With PBE+D3(BJ), we obtain for ZrSSe [#156] a harmonic average of the effective mass of holes over crystal directions of 0.319 m_e, a Voigt–Reuss–Hill shear modulus of 27.46 GPa, an isotropic Young's modulus in the Voigt–Reuss–Hill (VRH) scheme of 66.66 GPa, an elastic stiffness constant C$_{11}$ of 125.0 GPa and an elastic stiffness constant C$_{12}$ of 25.30 GPa.
With GFN1-xTB (tight binding), we obtain for 4H-silicon (biaxially strained by +1% in the (11$\bar{2}$0) plane) a harmonic average of the effective mass of holes over crystal directions of 0.405 m_e, an E(ε) − E(0) of 2.296 meV atom⁻¹ and a mean biaxial stress (tension positive) of 1.649 GPa. In experiments on unstrained Si (phase not stated), the hole mass is 0.16 m_e (smallest effective mass).
Calculations on CaMnO2 [C2/m] with DFT (PBE) (remark: doubtful) yield a harmonic average of the effective mass of holes over crystal directions of 1.283 m_e.
Calculations on TaBiV$_{2}$O$_{10}$ [#6] (in the TaNbV$_{2}$O$_{10}$ lattice) with DFT (PBE) yield a harmonic average of the effective mass of holes over crystal directions of 2.140 m_e.